crystal	space group	case	theory	remark	result
initially adsorbate-free Mo(100) slab with Cl added at an areal density of 5.1 nm⁻²	-	recoil ejection of MoCl from the surface, outward-normal kick to the whole MoCl group incl. shared ligands, 9 Mo-Mo and 1 Cl-Mo bonds to the surface, Mo 2.12 Å below the highest atom, 0.79 nm² cell, 0 K, single trajectory at 8.187 eV recoil	r²SCAN molecular dynamics	-	spin magnetic moment within the atom-centered spheres of the MoCl at 176.04 fs into the trajectory 3.92 Bohr magnetons; spin magnetic moment within the atom-centered spheres of the MoCl at 229.62 fs into the trajectory 4.02 Bohr magnetons
the reaction Nb(CH3)3Cl2* → Nb(CH3)3Cl* + Cl* on Si-terminated NbSi2(10-12) precovered with 13.7 Si per nm²	-	1.53 nm² cell	rev-vdW-DF2	this method missed its lab check on clean surfaces' barriers; an adsorbed state may be short-lived; a ligand has nearly left the adsorbed molecule; the layer has a lower arrangement that the search missed; the barrier may be too high, as the path starts above the reactants' lowest state	activation energy from the adsorbed reactant 0.74 eV
hydroxylated α-Al2O3(0001), with 15.3 bridging OH per nm²	-	ordered monolayer of the aminosilane C10H12F5NSi (O-H* + R-SiMe2(NMe2) → O-SiMe2R* + HNMe2, R = pentafluorophenyl)	rev-vdW-DF2	not checked against measurements; a small difference, which magnifies errors	ΔE_rxn per additional molecule for a coverage change from 2.04 to 2.56 nm⁻² (exothermic if negative) 1.0 eV
clean (110)-oriented NiAl surface	-	surface Al atom (bonded to 6 Ni and 2 Al, and to N of the adsorbate; 0.2 Å above the adsorbate-free surface's top heavy atom) beside intact adsorbed EtNH2, θ = 1.08 nm⁻²	RPBE ΔSCF on r²SCAN+rVV10 geometries	its lab check passed, but had no case like this; its calibration, in a metal, may not carry over	EB(Al 2p3/2) (EF = 0, calibrated to one experimental line) 72.79 eV
Nb	Im3̄m, #229	shear plane (112), shear direction [111̄], remaining stresses zero	RPBE	-	true shear stress τ at γ = 1.4% 0.47 GPa; true shear stress τ at γ = 3.5% 1.22 GPa; true shear stress τ at γ = 7% 2.03 GPa; true shear stress τ at γ = 10.5% 3.38 GPa; true shear stress τ at γ = 14% 5.03 GPa; true shear stress τ at γ = 17.5% 6.65 GPa
sixfold-coordinated site on ScF₃(100)	-	reaction Sc* + 3 F* + HCOOH(g) → Sc vacancy + ScF2(HCOO)(g) + HF(g) at a top Sc atom (originally bonded to 6 F), lateral cell area of 1.62 nm²	ωB97M-V//r²SCAN+rVV10	r2SCAN+rVV10 missed its lab check on which materials etch; includes a rearrangement of the surface; the vacancy's form may be peculiar to r2SCAN+rVV10	overall reaction energy per removed atom 4.22 eV
densified amorphous SiO2	-	reaction Si-O + HCl → Si-Cl + H-O of one molecule with one Si-O bond, at one 1.62 Å bond picked as typical, with the attacked Si bonded to 4 O, and the leaving O to 2 Si at an angle of 139° to the bond, at the transition state	r²SCAN+rVV10	the glass is a bond-switching model; the attacked bond doesn't fully break	ν_imag (rest of the glass frozen) 515 1/cm; separation between the Si under attack and the departing O 1.75 Å; d(Si–Cl) between the attacked atom and the Cl from the molecule 2.53 Å; d(Cl_molecule–H_transferred) 1.69 Å; leaving O–transferred H separation 1.14 Å
the aqueous cleavage of the Si-N bond of Si(SiH3)2(NH2)-NHSiH3 (a cluster model of silicon-rich nitride) by HF2⁻	-	3 further explicit waters, etchant at 1 mol/L, associative path	LC-ωPBE-D3(BJ)/SMD//B3LYP-D4	this method missed its lab check	ΔG(separated reactants → adduct Int4) at 25 °C 37.0 kJ mol⁻¹; free energy of TS5 (Si-N bond breaking) at 25 °C with respect to the separated reactants 40.5 kJ mol⁻¹; ΔG of the product complex vs. separated reactants (25 °C) -29.3 kJ mol⁻¹
cyclo[C(CH₂)CHCHCHCH] on the Si-terminated ZrSi₂ (021) facet (axis convention c < a < b)	-	-	rev-vdW-DF2	this method missed its lab check on binding energies	Gibbs free energy change on adsorption (harmonic) at 200 °C and 10 Pa -0.97 eV; Gibbs free energy change on adsorption (harmonic) at 300 °C and 10 Pa -0.69 eV; Gibbs free energy change on adsorption (harmonic) at 400 °C and 10 Pa -0.42 eV
elementary step acac* → CH₃C(O)CHC(CH₂)O* + H* on RuAl(110) terminated by both Al and Ru	-	acac: acetylacetonate	r²SCAN+rVV10//rev-vdW-DF2	not checked against measurements; the slab's lower magnetic state isn't used	surface reaction energy ΔE, each adsorbate in its own cell -0.32 eV
fluorinated monoclinic ZrO₂(1̄11) surface at a F coverage of 18.0 nm⁻²	-	ligand transfer F* + HCOOH → HCOO* + HF, which hands HCOO to a top Zr atom (originally bonded to 5 F and 3 O), lateral cell area of 1.33 nm²	rev-vdW-DF2//r²SCAN+rVV10	r2SCAN+rVV10 missed its lab check on barriers; the product has a lower form; the starting site has a lower form; the surface is metastable, as it has a lower form	overall energy barrier, desorption included (largest energy rise from any state to any later state) 1.33 eV
substitutional Co on Ru sites at the RuAl(110)/3C-SiC(111) interface (Si-terminated SiC)	-	one solute atom per 1.64 nm², with SiC strained 0.8% and -1.3% to fit a 13:20 surface-cell match at 16.1° rotation	r2SCAN	not checked against measurements; an idealized interface, with no sites tried inside the SiC	bulk-to-free-surface segregation energy of a substitutional solute, bulk RuAl to RuAl fracture surface (negative ⇒ segregation favoured) -0.20 eV
substrate-free Hf₀.₅Zr₀.₅O₂ film with a thickness of 6 cation layers, cut parallel to the (100) plane of the polar Pca21 crystal	-	polar c axis, Hf planes alternating with Zr planes, every face carrying 1 units of 3 O exchanged for 2 N per 26 Å² cell	r²SCAN on r²SCAN+rVV10 geometries	not checked against measurements; the bare film is only metastable	E_sub per 2 N replacing 3 O (bare film reference, NH₃ source, H₂O by-product, negative if favorable) 5.375 eV
bare CuO(111)	-	reaction Cu* + H(Me2amd)(g) → Cu(Me2amd)* + H* (on O) (Me2amd = N,N'-dimethylacetamidinate) at a top Cu atom (originally bonded to 3 O), 1.39 nm² cell	rev-vdW-DF2//r²SCAN+rVV10	not checked against measurements; its electronic state is in doubt; r2SCAN+rVV10 distorts this crystal's cell	reaction energy of the ligand's uptake -1.77 eV
gas-phase dissociative ionization e⁻ + Ir(NMe2) → Ir + NMe2⁺ (rearranged) + 2 e⁻	-	-	B2GP-PLYP-D3(BJ)//ωB97X-D3(BJ)	not checked against measurements	0 K thermochemical threshold energy 8.67 eV
intermediate of the gas-phase protolysis Ti(N(CH3)2)2Cl2 + N2H4 → Ti(N(CH3)2)2(NH2NH)Cl + HCl	-	singlet electronic state, H still bonded to N and Ti newly bonded to N, no other reacting bonds present	ωB97X-D3(BJ)	-	r_H–Cl (bond formed during the reaction) 2.01 Å; H–Cl Mayer BO (bond made in the reaction) 0.26
Li-substituted Pbca Hf₀.₅Zr₀.₅O₂ (antipolar orthorhombic), Li/(all cations) = 6.25%, compensating O vacancy site fraction = 4.69%	-	0 GPa, Hf₁₅Zr₁₅Li₂O₆₁ quasirandom supercell, single configuration	PBEsol	not checked against measurements; the polar phase is strongly distorted	energy relative to the polar o-phase (Pca2_1) -5.3 meV per formula unit
(0001) face of beta-Si₃N₄ carrying 6.0 NH₂ sites and 6.0 NH sites per nm²	-	band of the antisymmetric N-H stretch of hydrogen-bonded NH2 bonded to Si (one mode per cell) at the reacting site after the step N-H* + N-Hf(NH2)3* → (N)2Hf(NH2)2* + NH3 (earlier: HfCl4 binds at N-H and loses Cl as HCl, then NH3 replaces the grafted group's Cl with NH2, releasing HCl (three times)), lateral cell size 1.5 nm²	PBEsol	such values missed their lab check in r2SCAN+rVV10; the product may have lower forms	ν̃_harm 3373 1/cm
zinc-blende AlAs	F-43m	Al on As's site, net spin 2 μB at charge +2 and 3 μB at charge +1	r2SCAN	one charge is never the lowest (negative U); one charge would lose its carrier to a band; such energies were too low in their lab check	Eem for electron capture at q = +2 (vertical, if radiative) 1.46 eV; vertical optical ionization energy, hole to the valence band, initial charge state +2 0.35 eV
amorphous In-Ga-Zn oxide (In:Ga:Zn = 10:1:1)	-	O atom (bonded to 4 In at 2.07 to 2.28 Å), defect-free, quenched sample 7	HSE06 on r²SCAN geometries	such values missed their lab check; a learned potential made the glass	¹⁷O NMR quadrupolar coupling parameter C_Q -2.44 MHz
a-InGaZnO (In:Ga:Zn = 5:1:6)	-	O atom (bonded to 1 In, 1 Ga and 1 Zn; 3.77 Å from the defect) at an O vacancy holding one H (charge -1; as H on metal; the missing O was bonded to 2 In and 2 Zn; nearest metals Zn at 2.0 Å, In at 2.0 Å, Zn at 2.2 Å, In at 2.4 Å and Zn at 3.1 Å)	HSE06 on r²SCAN geometries	such values missed their lab check; a learned potential made the glass; it may ionize in a larger cell; metals trap two of the electrons, and in HSE06 such forms are almost never as stable as charge +1	¹⁷O NMR quadrupolar coupling parameter C_Q 5.27 MHz
AlPt	P2₁3, #198	freestanding 0.73 nm (100) film, thickness 6 atomic layers, each face terminated by Al and Pt and cut 0.92 Å above the subsurface Al/Pt layer, ordered F adatoms on the top face only, areal density 4.2 nm⁻²	PBEsol + non-self-consistent spin-orbit coupling on rescaled r²SCAN geometries	-	DOS at EF per conductor atom 0.268 states/(eV atom)
Al₂O₃/As-terminated In₀.₅Ga₀.₅As(001)	-	added O atom (bonded to 1 H at 0.96 Å and 2 Al at 1.84 to 1.98 Å; 0.7 Å into the amorphous Al2O3 from the interface) at an As dangling bond (backed by one Al, one Ga and one In) with added OH (charge -2; 0.1 Å into the In0.5Ga0.5As from the interface) in a stack	HSE06 ΔSCF	atoms' shifts narrowly missed their lab check; one small model of the interface; the alloy is an ordered stand-in; the passivant doesn't stay bonded at the defect; the defect has rebonded away from its first site	O 1s binding energy shift relative to the average inside the defect-free amorphous Al₂O₃ -0.55 eV
YAl3N4	Cm	Er on Al's site, an ordered alloy, on the 2a site with 4 N neighbours at a mean 1.96 Å	r2SCAN	-	closest erbium–nitrogen distance, charge state 0 2.19 Å; Er displacement from the ideal lattice site, charge state 0 0.08 Å
a-InGaZnO (In:Ga:Zn = 2:3:1)	-	O atom (neighbours Ga at 1.87 Å (which has 4 O), Ga at 1.88 Å (4 O), Ga at 1.92 Å (4 O); 2.9 Å from the defect) at an O vacancy (charge 0; the missing O was bonded to 1 In and 2 Ga; nearest metals Ga at 1.6 Å, In at 1.7 Å, Ga at 2.8 Å, Ga at 3.2 Å and Ga at 3.6 Å)	r²SCAN with a full core hole	such values missed their lab check; a learned potential made the glass; includes a lasting rearrangement of the glass	O K-edge XAS onset shift vs. the same atom in the defect-free structure 0.52 eV; O K-edge absorption centroid shift relative to the same atom without the defect 0.15 eV
crystalline InGaZnO₄ (R3m) at a substitutional Sc doping level of 1.4×10²¹/cm³ (Zn-site fraction 11.1%)	-	ordered uncharged dopants in a crystal with separate gallium and zinc layers, r2SCAN-optimized lattice of the undoped material, spin-orbit effects ignored	LAK on r²SCAN geometries	not checked against measurements	change in VBM energy due to doping, with the host atom cores as reference -0.170 eV; valence-band-edge spectral weight after doping 78 %; proportion of the VBM wavefunction residing on Sc 0.6 %; CBM shift upon doping, with host-core alignment 0.021 eV; Bloch spectral weight of the CB edge 99 %; scandium character of the conduction band edge 0.8 %
cubic Y2O3	Ia-3	Bi on Y's site, on the Y site with 6 O neighbours at a mean 2.28 Å, net spin 1 μB at charge -3 and 0 μB at charge -4	HISS	one charge is never the lowest (negative U); it has rearranged away from the named sites; the same atoms are lower as another defect	configuration-coordinate difference ΔQ between the q = -3 and q = -4 equilibrium geometries 3.38 amu^½ Å; largest atom displacement on changing charge state, -3/-4 0.26 Å
amorphous In-Ga-Zn oxide (In:Ga:Zn = 1:4:1)	-	Ga atom (bonded to 4 O at 1.84 to 1.91 Å), defect-free, quenched sample 5	HSE06 on r²SCAN geometries	such values missed their lab check; a learned potential made the glass	⁷¹Ga NMR quadrupolar coupling parameter C_Q -14.8 MHz
an O vacancy near the interface of orthorhombic HfO2(100) on amorphous Al2O3	-	5.8 Å into the orthorhombic HfO2 from interface 2, at a site bonded to 3 Hf	HSE06	one site in one model; this method missed its lab check	A_iso(177Hf) of the atom with the highest spin population, q = +1 187.8 MHz
aqueous [Ir(C₃H₄N₂)(OH)(H₂O)₄]²⁺ ion	-	octahedral, singlet, ligand bound by 1 ring N, protonated at ring N; ligand, in any protonation state: pyrazole	ωB97M-V/SMD//B3LYP-D4 with no outer waters	-	HOMO eigenvalue -9.364 eV; energy of the lowest unoccupied molecular orbital (which may be diffuse) 0.353 eV; continuum solvation energy -881.5 kJ mol⁻¹; dipole moment relative to the centre of mass 6.92 D
Al₂MgO₄	Fd3̄m, #227	brittle cleavage parallel to the (111) crystallographic plane, spinel structure, a corrugated cut whose sides interlock by 0.65 Å, with Mg outermost on one side and O on the other	r²SCAN+rVV10 on r²SCAN geometries	not checked against measurements; may depend on the slab's thickness	ideal work of separation to form two surfaces relaxed with (1×1) periodicity 5.98 J/m2
zinc-blende SZn	F4̄3m, #216	Cl replacing S	DD-RSH-CAM	this method missed its lab check	(−/+) charge transition level above the VBM 3.97 eV; (−/+) charge transition level below the CBM 0.12 eV